Within HSE06, a complex of indium-site germanium and indium-site zinc in cubic In2O3 (charge +1, spin 1/2, on the In site with 6 O at a mean 2.18 Å and the In site with 6 O at a mean 2.19 Å, about C1 symmetry, nucleus: In with 6 O at 2.16 to 2.26 Å, 2.26 Å from the atom with the most spin) (remark: a lower, rearranged state exists; the isotropic part lacks core polarization) is found to have an isotropic ¹¹⁵In hyperfine coupling a of -80.3 MHz and an axial ¹¹⁵In hyperfine coupling b (A∥ = a + 2b) of -1.31 MHz.